Computed values

Calculations on Cu3Ni3Sn2 [Fmmm, orthorhombic] (under biaxial strain of -1.5% in the (100) plane) with PET-OMat-S (machine-learned potential) (remark: without LO-TO splitting) yield a highest zone-center phonon of 244 cm⁻¹.

With PBEsol, we obtain for La2Pt4ZnAg3 [C222, orthorhombic] (under biaxial strain of -2% in the (100) plane) (remark: without LO-TO splitting) a highest zone-center phonon of 210 cm⁻¹.

Calculations on MgZn3S4 [P-4m2] (on the lattice of CdZn3S4) with r²SCAN (remark: without LO-TO splitting) yield a highest zone-center phonon of 391 cm⁻¹.

With SevenNet-0 (machine-learned potential), we obtain for ScAg3As2O8 [C2/m, monoclinic] (remark: without LO-TO splitting) a highest zone-center phonon of 812 cm⁻¹.

Calculations on ordered Mg0.5Hg0.5S [R3m, rhombohedral] with PET-OMAD-S (machine-learned potential) (remark: without LO-TO splitting) yield a highest zone-center phonon of 327 cm⁻¹.

With r²SCAN, we obtain for CsRbSe [P4/nmm] (remark: without LO-TO splitting) a highest zone-center phonon of 115 cm⁻¹.

Calculations on BaScSn [P4/nmm, tetragonal] with HSE06 (remark: without LO-TO splitting) yield a highest zone-center phonon of 209 cm⁻¹.

Calculations on Ag2GaAlO4 [P-6m2, hexagonal] with PBEsol (remark: without LO-TO splitting) yield a highest zone-center phonon of 765 cm⁻¹.

Calculations on KLi2As [R3m] with PET-OMat-S+D3(BJ) (machine-learned potential) (remark: without LO-TO splitting) yield a highest zone-center phonon of 454 cm⁻¹.

Calculations on NbCo4Al [F-43m, cubic] ([001] axis strained uniaxially by -1.5%) with r²SCAN (remark: without LO-TO splitting) yield a highest zone-center phonon of 403 cm⁻¹.

With r2SCAN+D3(BJ), we obtain for MgSe [P4_2/mnm, tetragonal] (remark: without LO-TO splitting) a highest zone-center phonon of 321 cm⁻¹.

Calculations on AgZnInS3 [Cm] (on the lattice of AgCdInS3) with r²SCAN (remark: without LO-TO splitting) yield a highest zone-center phonon of 316 cm⁻¹.